Simulation summary

r²SCAN predicts that Al2 Si2 Sr1 (I4/mmm) has a density of 3.08 g/cm^3, an energy of cohesion of 3.96 eV/atom and a total density of states (TDOS) at E_F of 0.143 per eV per atom.
r²SCAN+rVV10 predicts that La5 P4 Se1 (Immm) has a density of 5.38 g/cm^3, an energy relative to competing phases of 3 meV atom⁻¹, an energy of cohesion of 5.77 eV/atom and a total density of states (TDOS) at E_F of 0.22 per eV per atom.
r²SCAN predicts that B2 LiMg has a density of 1.28 g/cm^3, an energy relative to competing phases of -3 meV atom⁻¹, an energy of cohesion of 1.70 eV/atom and a total density of states (TDOS) at E_F of 0.39 per eV per atom.
r²SCAN predicts that Hf1 N1 Ti1 Zn1 (Cmcm) has a density of 9.30 g/cm^3, an energy relative to competing phases of -13 meV atom⁻¹, an energy of cohesion of 5.51 eV/atom and a total density of states (TDOS) at E_F of 0.44 per eV per atom.
r²SCAN gives B2 RhAl (Pm-3m) a density of 8.17 g/cm^3, an energy relative to competing phases of -177 meV atom⁻¹, an energy of cohesion of 5.68 eV/atom and a total density of states (TDOS) at E_F of 0.22 per eV per atom. As measured, it has a density of 8.1 g/cm³ (X-ray).
r²SCAN gives I6 K5 O18 Tl1 (P3) a density of 4.50 g/cm^3, an energy relative to competing phases of 2 meV atom⁻¹ and an energy of cohesion of 3.10 eV/atom.
r²SCAN predicts that As4 Mg1 Sc2 Zr1 (R3m) has a density of 5.06 g/cm^3, an energy relative to competing phases of 40 meV atom⁻¹, an energy of cohesion of 4.64 eV/atom and a total density of states (TDOS) at E_F of 0.19 per eV per atom.
r²SCAN predicts that RaO (P63/mmc) has a density of 8.86 g/cm^3 and an energy of cohesion of 4.68 eV/atom.
r²SCAN predicts that Cu3Au-type NbIr₃ has a density of 18.75 g/cm^3, an energy relative to competing phases of 9 meV atom⁻¹, an energy of cohesion of 7.63 eV/atom and a total density of states (TDOS) at E_F of 0.31 per eV per atom. In experiments on it, the density is 18.8 g/cm³ (L12).
r²SCAN gives Ba2 Be12 Hf5 (R3̄m) a density of 6.73 g/cm^3, an energy relative to competing phases of 118 meV atom⁻¹, an energy of cohesion of 4.36 eV/atom and a total density of states (TDOS) at E_F of 0.58 per eV per atom.
r²SCAN+rVV10 gives AgGaTeS (Pmm2) a density of 5.51 g/cm^3, an energy relative to competing phases of 85 meV atom⁻¹ and an energy of cohesion of 3.32 eV/atom.
r²SCAN gives PbFCl-type HoSF a density of 7.52 g/cm^3 and an energy relative to competing phases of -9 meV atom⁻¹. In experiments on HoSF (P4/nmm), the density is 7.46 g/cm³ (tetragonal PbFCl type, X-ray density).
GGA-PBE gives hcp Re (P63/mmc) a density of 20.68 g/cm^3, an energy relative to competing phases of 0 meV atom⁻¹, an energy of cohesion of 7.84 eV/atom and a total density of states (TDOS) at E_F of 0.78 per eV per atom. Experiment gives Re (P63/mmc) a density of 21 g/cm³ (hex) and a cohesive energy of 8.1 eV per atom (sublimation energy).
r²SCAN+rVV10 gives Cd2 K2 O3 (P2₁/c) a density of 4.66 g/cm^3, an energy relative to competing phases of 11 meV atom⁻¹ and an energy of cohesion of 3.18 eV/atom.
r²SCAN+rVV10 gives Ca1 Cs2 H4 (I4/mmm) a density of 3.24 g/cm^3, an energy relative to competing phases of -3 meV atom⁻¹ and an energy of cohesion of 2.35 eV/atom.
r²SCAN+rVV10 predicts that NaCl-type ThGe has a density of 9.04 g/cm^3, an energy relative to competing phases of -135 meV atom⁻¹, an energy of cohesion of 6.15 eV/atom and a total density of states (TDOS) at E_F of 0.24 per eV per atom. Measurements on it find a density of 9.17 g/cm³ (NaCl type, X-ray).
r²SCAN+rVV10 gives Br1 Ga1 Y1 (P3̄m1) a density of 5.14 g/cm^3, an energy relative to competing phases of -44 meV atom⁻¹, an energy of cohesion of 4.38 eV/atom and a total density of states (TDOS) at E_F of 0.18 per eV per atom.
r²SCAN gives magnesium thioaluminate (P2₁/m) a density of 2.33 g/cm^3 and an energy of cohesion of 4.30 eV/atom.
r²SCAN predicts that beta-manganese(IV) oxide (P4₂/mnm) has a density of 5.25 g/cm^3, an energy relative to competing phases of -98 meV atom⁻¹ and an energy of cohesion of 4.98 eV/atom. Experiment gives MnO2 (P42/mnm) a density of 5.03 g/cm³ (pyrolusite, 298 K) and a cohesive energy of 4.4716 eV per atom (tetragonal, 0 K).
r²SCAN+rVV10 predicts that Rh1 Te1 Th1 (P4/nmm) has a density of 10.03 g/cm^3, an energy of cohesion of 5.93 eV/atom and a total density of states (TDOS) at E_F of 0.369 per eV per atom.
r²SCAN predicts that Ba2 Cd2 Pd11 Sr2 (R3̄m) has a density of 8.48 g/cm^3, an energy relative to competing phases of 81 meV atom⁻¹, an energy of cohesion of 3.73 eV/atom and a total density of states (TDOS) at E_F of 0.40 per eV per atom.
r²SCAN predicts that Ni3 Sr1 Zn2 (P6/mmm) has a density of 7.10 g/cm^3, an energy relative to competing phases of 13 meV atom⁻¹, an energy of cohesion of 3.30 eV/atom and a total density of states (TDOS) at E_F of 0.51 per eV per atom.
GGA-PBE predicts that manganese aluminum (P4/nmm) has a density of 5.40 g/cm^3, an energy relative to competing phases of 65 meV atom⁻¹, an energy of cohesion of 3.85 eV/atom and a total density of states (TDOS) at E_F of 0.37 per eV per atom. Experimentally, MnAl (τ (L1_0), P4/mmm) has a density of 5.2 g/cm³.
r²SCAN predicts that Al5 Cu1 Nd3 (P6̄2m) (non-spin-polarized) has a density of 5.30 g/cm^3 and a total density of states (TDOS) at E_F of 0.545 per eV per atom.
r²SCAN predicts that Ag1 Cl4 Cu1 Zn1 (Pc) has a density of 3.73 g/cm^3, an energy relative to competing phases of 25 meV atom⁻¹ and an energy of cohesion of 2.82 eV/atom.
r²SCAN+rVV10 predicts that Ca2Y3Au4 (I4/mmm) has a density of 8.43 g/cm^3, an energy relative to competing phases of 42 meV atom⁻¹, an energy of cohesion of 4.42 eV/atom and a total density of states (TDOS) at E_F of 0.64 per eV per atom.
GGA-PBEsol gives YPd2Bi (Fm-3m) a density of 10.64 g/cm^3 and a total density of states (TDOS) at E_F of 0.31 per eV per atom.
r²SCAN+rVV10 predicts that Os1 Th1 (Cmcm) has a density of 15.44 g/cm^3, an energy of cohesion of 7.77 eV/atom and a total density of states (TDOS) at E_F of 0.38 per eV per atom.
r²SCAN gives Lu2 Pd1 (I4/mmm) a density of 10.68 g/cm^3, an energy relative to competing phases of 80 meV atom⁻¹, an energy of cohesion of 4.83 eV/atom and a total density of states (TDOS) at E_F of 0.77 per eV per atom.
r²SCAN predicts that K3ZnH5 (I4/mcm) has a density of 2.01 g/cm^3, an energy relative to competing phases of -1 meV atom⁻¹ and an energy of cohesion of 2.06 eV/atom.
r²SCAN predicts that CH₂O₂ (Pna2₁) has a density of 1.56 g/cm^3, an energy relative to competing phases of 123 meV atom⁻¹ and an energy of cohesion of 4.51 eV/atom.
r²SCAN+rVV10 predicts that Bi1 O8 P2 Tl1 (Pm) has a density of 6.67 g/cm^3, an energy relative to competing phases of 33 meV atom⁻¹ and an energy of cohesion of 4.85 eV/atom.